First-principles data

Within r²SCAN, ScPuF6 in #225 is found to have a net magnetic moment of 0.62 μB per atom.
Within r2SCAN+U, CaCoF4 in #65 is found to have a net magnetic moment of 0.00 μB per atom.
Re6CoPd in #187 was studied in r²SCAN, where its net magnetic moment equals 0.03 μB per atom.
Within r²SCAN, KNa4Pd3F12 in #204 is found to have a net magnetic moment of 0.05 μB per atom.
Within r²SCAN, Sc8Fe2In in #44 is found to have a net magnetic moment of 0.00 μB per atom.
Gd3S4 in #220 was studied in r²SCAN, where its net magnetic moment equals 0.00 μB per atom.
K5PuF9 in Cmc21 was studied in r2SCAN+U, where its net magnetic moment equals 0.27 μB per atom.
EuCu(CO3)2 in #15 was studied in r²SCAN, where its net magnetic moment equals 0.60 μB per atom.
Na3Sr2EuBiAs2 in Amm2 was studied in r2SCAN+rVV10, where its net magnetic moment equals 0.78 μB per atom.
NbFe4Pt in #216 was studied in r²SCAN, where its net magnetic moment equals 1.53 μB per atom.
Within r2SCAN+U, Mn2Sn3O8 in #12 is found to have a net magnetic moment of 0.00 μB per atom.
CrFe2Ni2 in #2 was studied in r²SCAN, where its net magnetic moment equals 0.72 μB per atom.